Calculated properties

Task: estimate the PBEsol+DMFT result for MgMnSe2 (#129) ((4,4) superlattice) (remark: not the ground state).
Answer: largest long-lived d-shell local moment in the paramagnetic state 4.814 Bohr magnetons and maximum equal-time d-shell moment 4.833 Bohr magnetons

Task: estimate the PBEsol+DMFT result for Y2Ni2Au (Cmmm).
Answer: largest long-lived d-shell local moment in the paramagnetic state 0.078 Bohr magnetons, maximum equal-time d-shell moment 0.994 Bohr magnetons and quasiparticle mass enhancement factor m*/mb 1.164

Task: estimate the PBEsol+DMFT result for CaGePd2Si (#129).
Answer: largest long-lived d-shell local moment in the paramagnetic state 0.020 Bohr magnetons, maximum equal-time d-shell moment 0.727 Bohr magnetons and quasiparticle mass enhancement factor m*/mb 1.009

Q: What does PBEsol+DMFT give for Co2HfMn2Zn (#44) ((1,1) superlattice) (remark: not the ground state)?
A: The largest long-lived d-shell local moment in the paramagnetic state is 1.401 Bohr magnetons, the maximum equal-time d-shell moment is 2.361 Bohr magnetons and the quasiparticle mass enhancement factor m*/mb is 2.601.

Task: estimate the PBEsol+DMFT result for CoGaMnTi (#216).
Answer: largest long-lived d-shell local moment in the paramagnetic state 1.259 Bohr magnetons, maximum equal-time d-shell moment 2.182 Bohr magnetons and quasiparticle mass enhancement factor m*/mb 1.951

Task: estimate the PBEsol+DMFT result for B8CrW (#10) ((1,1) superlattice).
Answer: largest long-lived d-shell local moment in the paramagnetic state 0.000 Bohr magnetons, maximum equal-time d-shell moment 1.796 Bohr magnetons and quasiparticle mass enhancement factor m*/mb 1.073

Task: estimate the PBEsol+DMFT result for TaTiSi4 (F222) (1 + 1 superlattice).
Answer: largest long-lived d-shell local moment in the paramagnetic state 0.060 Bohr magnetons, maximum equal-time d-shell moment 1.626 Bohr magnetons and quasiparticle mass enhancement factor m*/mb 1.046

Q: What does PBEsol+DMFT give for CoGe2MoNiPd (#99) ((1,1) superlattice)?
A: The largest long-lived d-shell local moment in the paramagnetic state is 0.268 Bohr magnetons, the maximum equal-time d-shell moment is 1.811 Bohr magnetons and the quasiparticle mass enhancement factor m*/mb is 1.356.

Task: estimate the PBEsol+DMFT result for Ir3Ni2Pt (#156).
Answer: largest long-lived d-shell local moment in the paramagnetic state 0.414 Bohr magnetons, maximum equal-time d-shell moment 1.065 Bohr magnetons and quasiparticle mass enhancement factor m*/mb 1.486

Q: What does PBEsol+DMFT give for Mo5Nb2W5 (#13) ((2,2) superlattice)?
A: The largest long-lived d-shell local moment in the paramagnetic state is 0.077 Bohr magnetons, the maximum equal-time d-shell moment is 1.739 Bohr magnetons and the quasiparticle mass enhancement factor m*/mb is 1.054.

Q: What does PBEsol+DMFT give for CaGeNRh (#129)?
A: The largest long-lived d-shell local moment in the paramagnetic state is 0.028 Bohr magnetons, the maximum equal-time d-shell moment is 1.097 Bohr magnetons and the quasiparticle mass enhancement factor m*/mb is 1.043.

Task: estimate the PBEsol+DMFT result for Cr3Sn (#223).
Answer: largest long-lived d-shell local moment in the paramagnetic state 0.389 Bohr magnetons, maximum equal-time d-shell moment 2.100 Bohr magnetons and quasiparticle mass enhancement factor m*/mb 1.463

Task: estimate the PBEsol+DMFT result for Cd3Nb (#221).
Answer: largest long-lived d-shell local moment in the paramagnetic state 0.244 Bohr magnetons, maximum equal-time d-shell moment 1.880 Bohr magnetons and quasiparticle mass enhancement factor m*/mb 1.211

Task: estimate the PBEsol+DMFT result for CoCu6IrNiPt (#1) ((2,2) superlattice).
Answer: largest long-lived d-shell local moment in the paramagnetic state 1.090 Bohr magnetons, maximum equal-time d-shell moment 1.680 Bohr magnetons and quasiparticle mass enhancement factor m*/mb 2.096

Q: What does PBEsol+DMFT give for MnAg4ZnAl2 (P4/mmm)?
A: The largest long-lived d-shell local moment in the paramagnetic state is 3.518 Bohr magnetons and the maximum equal-time d-shell moment is 3.642 Bohr magnetons.

Task: estimate the PBEsol+DMFT result for Fe4HfZn (#216).
Answer: largest long-lived d-shell local moment in the paramagnetic state 0.999 Bohr magnetons, maximum equal-time d-shell moment 1.986 Bohr magnetons and quasiparticle mass enhancement factor m*/mb 2.436